First-principles data

We ran MVS on BaZnSi in No. 194 and found that its mean density of states in a window of roughly ±0.2 eV centred on EF is 0.189 states/eV per atom.
We ran HSEsol+SOC on Hf3Ti2In3 in Immm (+2.4% shear strain between [001] and [100]) and found that its mean density of states in a window of roughly ±0.2 eV centred on EF is 0.534 states/eV per atom.